When the reaction SiH2I2 → SiH2I* + I* at a full inhibitor layer of aniline (bound by aniline → C6H6N* + ½ H2; 2.7 per nm²), less one molecule per cell, on bare W(110) (1.48 nm² cell, gas at 10 Pa) is calculated with transition-state theory on optB88-vdW//r2SCAN+rVV10 (remark: not checked against measurements; an upper limit; with estimated vibrations), the log10 of the reaction probability per surface collision at 400 °C is 0.0. When the reaction [C5HF6O2]* + MoO2Cl2 → Cl* + [C5HF6O2]MoO2Cl* at a full inhibitor layer of hexafluoroacetylacetone (enol) (bound by Hhfac → C5HO2F6* + ½ H2; 2.8 per nm²), less one molecule per cell, on clean TiN(100) surface (1.78 nm² surface unit cell, gas-phase pressure of 10 Pa) is calculated with transition-state theory on optB88-vdW//r2SCAN+rVV10 (remark: not checked against measurements; from a constrained structure, not a true saddle; its electronic state is in doubt; no saddle was found; with estimated vibrations), the log10 of the reaction probability per surface collision at 400 °C is 0.0. When the reaction Ru(acac)3 → C15H20O6Ru* + H* (by C-H scission; Ru(acac)3 = tris(acetylacetonato)ruthenium) on bare Pt(111) surface (1.67 nm² surface unit cell, gas-phase pressure of 10 Pa) is calculated with transition-state theory on rev-vdW-DF2//r2SCAN+rVV10 (remark: this method missed its lab check on sticking probabilities; its electronic state is in doubt), the log10 of the reaction probability per surface collision at 250 °C is -0.1. When the reaction O-H* + Ru(EtCp)(dmpd) → O-Ru(EtCp)* + Hdmpd (Ru(EtCp)(dmpd) = (2,4-dimethylpentadienyl)(ethylcyclopentadienyl)ruthenium) on a-TiO2 with a surface OH coverage of 4.1 per nm² (1.46 nm² surface unit cell, gas-phase pressure of 10 Pa) is calculated with transition-state theory on r2SCAN+rVV10 (remark: this method missed its lab check on sticking probabilities; a lower path may exist; one patch of a glass that a learned potential made), the log10 of the reaction probability per surface collision at 250 °C is -1.7. When the reaction [C4H10O3P]* + Mo(PhEt)2 → [C4H10O3P]Mo(PhEt)* + PhEt (Mo(PhEt)2 = bis(ethylbenzene)molybdenum) at a full inhibitor layer of butylphosphonic acid (bound by BuPO3H2 + OH* → PC4H10O3* + H2O; 5.4 per nm²), less one molecule per cell, on a-Al2O3 with a surface OH coverage of 7.2 per nm² (1.11 nm² surface unit cell, gas-phase pressure of 10 Pa) is calculated with transition-state theory on optB88-vdW//r2SCAN+rVV10 (remark: not checked against measurements; from a constrained structure, not a true saddle; one patch of a glass that a learned potential made; the products lie above the transition state; the reference layer relaxed to a lower form; the slab has a lower form; with estimated vibrations), the log10 of the reaction probability per surface collision at 250 °C is -19.9. When the reaction Ru(dmbd)(CO)2* + H2 → Ru(dmbd)(CO)2(H2) (which leaves the surface) on amorphous MoO3 with 4.1 OH per nm² (a model of molybdenum's native oxide), carrying the product of Ru(dmbd)(CO)3 → Ru(dmbd)(CO)2* + CO (1.46 nm² surface unit cell, gas-phase pressure of 10 Pa) is calculated with transition-state theory on r2SCAN+rVV10 (remark: not checked against measurements; a lower path may exist; a spin crossing wasn't calculated; no saddle was found; one patch of a glass that a learned potential made; the precursor's own reaction is doubtful), the log10 of the reaction probability per surface collision at 250 °C is -9.8. We ran transition-state theory on ωB97M-V//r2SCAN+rVV10 on the reaction [C6H6N]* + Hf(OiPr)4 → OiPr* + [C6H6N]Hf(OiPr)3 (Hf(OiPr)4 = tetraisopropoxohafnium) at a full inhibitor layer of aniline (bound by aniline + OH* → C6H6N* + H2O; 4.2 per nm²), less one molecule per cell, on a-HfO2 with a surface OH coverage of 6.7 per nm² (1.19 nm² surface unit cell, gas-phase pressure of 10 Pa) (remark: not checked against measurements; from a constrained structure, not a true saddle; one patch of a glass that a learned potential made; with estimated vibrations) and found that its log10 of the reaction probability per surface collision at 250 °C is -4.1. We ran transition-state theory on rev-vdW-DF2//r2SCAN+rVV10 on the reaction C11H19O2* + H2O → Hthd + OH* at a full inhibitor layer of 2,2,6,6-tetramethyl-3,5-heptanedione (enol) (bound by Hthd + NH2* → C11H19O2* + NH3; 1.7 per nm²) on amorphous Si3N4 surface with 4.3 NH2 nm⁻² and 4.3 NH nm⁻² (1.16 nm² surface unit cell, gas-phase pressure of 10 Pa) (remark: r2SCAN+rVV10 missed its lab check on layers' densities and losses; its edge-sharing tetrahedra may be unusually reactive; one patch of a glass that a learned potential made; the slab has a lower form) and found that its log10 of the reaction probability per surface collision at 250 °C is -10.1. We ran transition-state theory on HSE06-D3(BJ)//r2SCAN+rVV10 on the reaction O-H* + Ni(dmap)2 → O-Ni(dmap)* + Hdmap (Ni(dmap)2 = bis(1-dimethylamino-2-propoxo)nickel) at a full inhibitor layer of (dimethylamino)trimethylsilane (bound by SiMe3(NMe2) + H* → SiC3H9* + C2H7N; 2.8 per nm²), less one molecule per cell, on a-SiO2 with a surface OH coverage of 4.1 per nm² (1.45 nm² surface unit cell, gas-phase pressure of 10 Pa) (remark: not checked against measurements; no saddle was found; one patch of a glass that a learned potential made; the products lie above the transition state; the slab has a lower form; with estimated vibrations) and found that its log10 of the reaction probability per surface collision at 250 °C is -3.4. When the reaction [C3H7O]* + HfCl4 → Cl* + [C3H7O]HfCl3 at a full inhibitor layer of isopropanol (bound by iPrOH → C3H7O* + ½ H2; 3.4 per nm²) on bare Cu(111) surface (1.48 nm² surface unit cell, gas-phase pressure of 10 Pa) is calculated with transition-state theory on optB88-vdW//r2SCAN+rVV10 (remark: not checked against measurements; an upper limit; with estimated vibrations), the log10 of the reaction probability per surface collision at 250 °C is 0.0. We ran transition-state theory on rev-vdW-DF2//r2SCAN+rVV10 on the reaction O-H* + MoO2Br2 → O-MoO2Br* + HBr on disordered RuO2 on Ru(0001) with an OH density of 3.8 nm⁻² (ruthenium native-oxide model) (1.57 nm² surface unit cell, gas-phase pressure of 10 Pa) (remark: this method missed its lab check on sticking probabilities; its electronic state is in doubt; one patch of a glass that a learned potential made) and found that its log10 of the reaction probability per surface collision at 250 °C is 0.0. We ran transition-state theory on r2SCAN+rVV10 on the reaction MoO2Cl2 → MoOCl2* + O* at a full inhibitor layer of (dimethylamino)dimethyl(octyl)silane (bound by SiMe2(nOct)(NMe2) → SiC12H28N* + ½ H2; 2.6 per nm²) on bare Mo(110) surface (1.54 nm² surface unit cell, gas-phase pressure of 10 Pa) (remark: not checked against measurements; from a constrained structure, not a true saddle; the top may be a constrained point on the way into the layer; with estimated vibrations) and found that its log10 of the reaction probability per surface collision at 400 °C is -1.1. When the reaction C4H12NSi* + NH3 → C4H14N2Si + H* at a full inhibitor layer of bis(dimethylamino)dimethylsilane (bound by SiMe2(NMe2)2 → SiC4H12N* + C2H6N*; 1.3 per nm²) on bare cubic TaN(100), distorted (1.54 nm² surface unit cell, gas-phase pressure of 10 Pa) is calculated with transition-state theory on rev-vdW-DF2//r2SCAN+rVV10 (remark: r2SCAN+rVV10 missed its lab check on layers' densities and losses; from a constrained structure, not a true saddle; its electronic state is in doubt; the ideal slab's distortion is peculiar to this cell; with estimated vibrations), the log10 of the reaction probability per surface collision at 250 °C is -18.7. When the reaction [C4H9S]* + Ru(EtCp)2 → EtCp* + [C4H9S]Ru(EtCp) (Ru(EtCp)2 = bis(ethylcyclopentadienyl)ruthenium) at a full inhibitor layer of butanethiol (bound by BuSH → C4H9S* + H*; 2.5 per nm²), less one molecule per cell, on bare TiC(100) (1.21 nm² cell, gas at 10 Pa) is calculated with transition-state theory on rev-vdW-DF2//r2SCAN+rVV10 (remark: not checked against measurements; no saddle was found; the products lie above the transition state; with estimated vibrations), the log10 of the reaction probability per surface collision at 250 °C is -19.8. When the reaction [C6H6N]* + MoCl5 → Cl* + [C6H6N]MoCl4 at a full inhibitor layer of aniline (bound by aniline → C6H6N* + H*; 4.5 per nm²) on bare TiSi2(001) in the C54 phase (1.57 nm² surface unit cell, gas-phase pressure of 10 Pa) is calculated with transition-state theory on optB88-vdW//r2SCAN+rVV10 (remark: not checked against measurements; from a constrained structure, not a true saddle; the slab has a lower form; with estimated vibrations), the log10 of the reaction probability per surface collision at 400 °C is -15.4. When the reaction RuO4 → RuO3* + O* at a full inhibitor layer of ethanethiol (bound by EtSH → C2H5S* + ½ H2; 6.3 per nm²) on bare Ru(0001) surface (1.57 nm² surface unit cell, gas-phase pressure of 10 Pa) is calculated with transition-state theory on r2SCAN+rVV10 (remark: not checked against measurements; each molecule is taken to wait as the bound ion; from a constrained structure, not a true saddle; the inhibitors move aside, over an unknown barrier; the rate leaves out the wait in a deeper state, so may be far too fast; the top may be a constrained point on the way into the layer; with estimated vibrations), the log10 of the reaction probability per surface collision at 250 °C is -0.7.